{"compound": "HfS3Se3Sn2", "system": "Pb_Sn (next to 4 S and 2 Se) in a sheet, 10% Pb", "method": "DFT-r2SCAN", "ionization potential (IP) [eV]": 6.4}
{"compound": "Pb2SrTe3", "space_group": "C2/m", "system": "Sn_Pb, 1 in 10", "method": "DFT-r2SCAN", "a-axis length [angstrom]": 8.061, "cell parameter along the b axis [angstrom]": 14.02, "length of lattice vector c [angstrom]": 4.662, "mean dopant–neighbour distance over the 6 closest atoms [angstrom]": 3.242, "volume change per atom [%]": -0.388}
{"compound": "In8Sn3(110) slab", "space_group": "C2/m", "system": "8.7 Å film", "method": "DFT-PBEsol", "DOS near E_F (about ±0.2 eV) [states/eV per atom]": 0.392}
{"compound": "NbMo2SiC4", "space_group": "P3m1", "method": "OFR2", "DOS near E_F (about ±0.4 eV) [states/eV per atom]": 0.485}
{"compound": "CuNb16Pt", "space_group": "Cmmm", "method": "DFT-r2SCAN", "DOS near E_F (about ±0.4 eV) [states/eV per atom]": 0.942, "mixing energy relative to Nb8Pt and Nb8Cu in the Fmmm structure [meV per atom]": 1.017}
{"compound": "AgAuCu2Pt3", "space_group": "P1", "method": "DFT-HSE06", "DOS near E_F (about ±0.4 eV) [states/eV per atom]": 0.359}
{"compound": "AuPdSb2", "system": "(10-10) film, about 15 Å thick", "method": "DFT-r2SCAN", "vacuum work function [eV]": 4.7}
{"compound": "LaPdSn", "space_group": "P-62m", "system": "(10-10) surface, 13.1 Å film", "method": "DFT-PBEsol", "γ_surf [J/m²]": 1.2}
{"compound": "Pt3S5Te", "space_group": "Cm", "system": "sheet, 1 layer", "method": "DFT (LDA)", "remark": "doubtful", "ionization potential (IP) [eV]": 5.5}
{"compound": "Cr4Mo5", "space_group": "I4/mmm", "method": "DFT-HSE06", "formation energy from the elements [eV per atom]": 0.6}
{"compound": "InIr2Nb2(100) slab", "space_group": "P4/mbm", "system": "3.8 Å film", "method": "DFT-HSE06", "remark": "doubtful: it includes the strain energy of another functional's geometry", "γ_surf [J/m²]": 2.2}
{"compound": "Se2Si2TiZr", "space_group": "P4mm", "system": "V_Ti^0, 48-atom cell, from the pure elements", "method": "DFT-HSE06", "remark": "doubtful: it includes the strain energy of another functional's geometry", "E_f [eV]": 4.2}
{"compound": "MgS3Y2", "system": "(100) film, about 8 Å thick ({110} on the underlying cubic axes)", "method": "DFT (LDA)", "vacuum work function [eV]": 3.2}
{"compound": "Co2Ni2Ru3", "space_group": "Cm", "method": "DFT-r2SCAN", "remark": "doubtful: it includes the strain energy of another functional's geometry", "formation energy from the elements [eV per atom]": 0.2}
{"compound": "Cu6Ga6Y", "space_group": "C2/m", "method": "r2SCAN+SOC", "DOS near E_F (about ±0.4 eV) [states/eV per atom]": 0.241}
{"compound": "S4Se2TaW2", "space_group": "Cm", "system": "V_S^0 (site 2 of 4), 27-atom cell", "method": "r2SCAN+D3(BJ)", "DOS near E_F (about ±0.4 eV) [states/eV per atom]": 0.310}
{"compound": "O9RuSr3Zr2", "space_group": "P4/mmm", "system": "Ca_Sr (site 1 of 2), 1 in 6", "method": "DFT-HSE06", "DOS near E_F (about ±0.4 eV) [states/eV per atom]": 0.104, "DOS spin polarization near E_F [%]": -91.68, "net magnetic moment of the simulation cell (spin only) [Bohr magnetons]": 4.079, "highest spin magnetic moment among all atomic sites [Bohr magnetons]": 1.303}
{"compound": "IrIn2", "space_group": "Fm-3m", "system": "neutral In interstitial, 24-atom cell, Ir-rich", "method": "DFT-HSE06", "remark": "doubtful: it includes the strain energy of another functional's geometry", "E_f [eV]": 0.9}
{"compound": "KTe2Zr", "space_group": "R3m", "system": "Br_Te (site 2 of 2), 1 in 14", "method": "DFT-r2SCAN", "remark": "doubtful: the cells may differ in a second way, such as a distortion that only some of them made, so their differences needn't come from the stated change", "mean dopant–neighbour distance over the 3 closest atoms [angstrom]": 3.208}
{"compound": "AsNpS", "space_group": "P4/nmm", "method": "DFT-PBEsol", "a-axis length [angstrom]": 3.803, "length of lattice vector c [angstrom]": 7.930, "experiment": "a = 3.883, c = 8.344 Å (ZrSiS type)"}
{"compound": "Se4V5", "space_group": "I4/m", "system": "Cu_V (7-fold site), 1 in 15", "method": "DFT-r2SCAN", "ΔE_sub [eV]": 1.0}
{"compound": "Cu3KSe2", "space_group": "C2/m", "system": "V_Se^0 (4-fold site), 36-atom cell, from the pure elements", "method": "r2SCAN+D4+SOC", "remark": "doubtful: it includes the strain energy of another functional's geometry", "E_f [eV]": 2.2}
{"compound": "Ag4RhSc5", "space_group": "P4/mmm", "system": "Hf_Sc (next to 8 Ag), 1 in 20", "method": "r2SCAN+D3(BJ)", "DOS near E_F (about ±0.4 eV) [states/eV per atom]": 0.783}
{"compound": "HfPt7", "space_group": "I4/mmm", "system": "(100) surface, 7.9 Å film", "method": "DFT-PBEsol", "γ_surf [J/m²]": 2.3}
{"compound": "In2La2NiPt3(11-20) slab", "space_group": "P3m1", "system": "6.9 Å film", "method": "optB88-vdW", "remark": "doubtful: it includes the strain energy of another functional's geometry", "γ_surf [J/m²]": 1.2}
{"compound": "Ni5Pt3", "space_group": "Cmmm", "method": "optPBE-vdW", "DOS near E_F (about ±0.4 eV) [states/eV per atom]": 1.552, "DOS spin polarization near E_F [%]": -40.33, "highest spin magnetic moment among all atomic sites [Bohr magnetons]": 0.669}
{"compound": "Ca4Bi2O", "space_group": "I4/mmm", "system": "Sb substituting for Bi, 1 in 10", "method": "B1WC", "computed width of the largest electronic gap close to E_F [eV]": 1.655, "computed energy gap between occupied and unoccupied states [eV]": 1.655}
{"compound": "cubic perovskite BaNbO3", "method": "vdW-DF", "remark": "doubtful", "DOS near E_F (about ±0.4 eV) [states/eV per atom]": 0.295}
{"compound": "CuMgSb(10-10) slab", "space_group": "P63mc", "system": "7.5 Å film", "method": "DFT-PBEsol", "γ_surf [J/m²]": 1.0}
{"compound": "B3N2P", "space_group": "I-4m2", "method": "HISS", "computed E_g (direct) [eV]": 3.147}
{"compound": "O4SiSr2(010) slab", "space_group": "Fddd", "system": "10.2 Å film", "method": "MACE-MPA-0 (machine-learned potential)", "γ_surf [J/m²]": 1.1}
{"compound": "Ir2La5Sn", "space_group": "Fmmm", "system": "Bi_Sn, 1 in 4", "method": "r2SCAN+SOC", "DOS near E_F (about ±0.4 eV) [states/eV per atom]": 0.881}